DFT results

[PBE] HfZrCN (R3m, No. 160): N(E) within ~0.2 eV of EF = 0.243 states/eV per atom, ⟨vF⟩ = 8.330 10⁵ m/s
[PW91] NiCu (P-6m2, No. 187) (remark: doubtful): N(E) within ~0.2 eV of EF = 0.858 states/eV per atom, spin polarization near EF = -21.43 %, largest local magnetic moment (spin contribution) = 0.168 μ_B
[r2SCAN] PbZnSe2 (R-3m, No. 166): N(E) within ~0.2 eV of EF = 0.021 states/eV per atom
[LDA] ordered Na0.5Li0.5TiO2 (C2/m, No. 12), +1% biaxial strain parallel to (001): N(E) within ~0.2 eV of EF = 0.447 states/eV per atom